Calculated properties

rhombohedral GeSi9 in R3m
functional: GFN1-xTB (tight binding)
average volume per atom: 22.2 Å³ per atom

L12 PdCu3, -4.5% biaxial strain in the (001) plane
functional: PET-MAD-S 1.6 (machine-learned potential)
strain energy: 33.58 meV atom⁻¹
average in-plane stress (tensile positive): -11.11 GPa

CdZn3Te4 in P3m1, +2.4% biaxial strain in the (0001) plane, other dimensions held
functional: bond-order (force field)
strain energy: 9.984 meV atom⁻¹
average in-plane stress (tensile positive): 2.146 GPa

TiSiO4 in P2
functional: PBE
remark: doubtful
conduction-band effective mass: 5.71 m₀

cubic Ni3Fe in Fm-3m
functional: PBE
E_f: 0.02 eV atom⁻¹

germanium(II) telluride (GeTe), atomically thin sheet, -1.5% biaxial strain in its plane
functional: SCAN
ionization energy: 3.85 eV

orthorhombic ZrAlB4 in Pmmm
functional: LDA
DOS near E_F (about ±0.2 eV): 0.156 states/eV per atom

Mg2CdZnO4 in Pm, +3.38% shear strain between [001] and [010]
functional: r2SCAN
conduction-band effective mass: 0.26 m₀

Hf2N2S in P-3m1
functional: PBEsol
E_f: -1.90 eV atom⁻¹

A-type Lu2O3 in P-3m1
functional: PBE
elastic stiffness constant C33: 193.1 GPa
elastic stiffness constant C44: 85.71 GPa
Poisson's ratio (Voigt–Reuss–Hill average): 0.372
longitudinal wave velocity of the polycrystalline aggregate: 4.530 km s⁻¹
S-wave velocity of the polycrystalline material: 2.046 km s⁻¹
elastic-constant Debye temperature T_D: 294.6 K
observed: Lu2O3 (Ia-3): Poisson's ratio = 0.287 (293 K); Lu2O3 (Mn2O3 type, Ia-3): longitudinal speed of sound = 5.073 km/s (polycrystal, 293 K, 96% dense, resonance), transverse speed of sound = 2.772 km/s (polycrystal, 293 K, 96% dense, resonance), Debye temperature = 376.1 K (polycrystal, 293 K, from elastic constants, 96% dense)

rhombohedral Fe2CoMn in R3m, -1% biaxial strain in the (0001) plane
functional: CHGNet 0.3.0 (machine-learned potential)
average volume per atom: 10.5 Å³ per atom

tetragonal HfTaO4 in I4_1/a
functional: MACE-MPA-0 (machine-learned potential)
average volume per atom: 11.3 Å³ per atom

trigonal Al2AsSb in P3m1
functional: LDA
bulk elastic modulus: 64 GPa

SnSi2Ge3 in I-4m2
functional: r2SCAN
remark: doubtful
conduction-band effective mass: 0.22 m₀

tetragonal SrNbO2Se in P4/mmm, at 5 GPa
functional: revTPSS
DOS near E_F (about ±0.2 eV): 0.278 states/eV per atom

monoclinic AgV2F7 in C2/c
functional: PBE+U
net magnetic moment μ: 0.40 Bohr magnetons per atom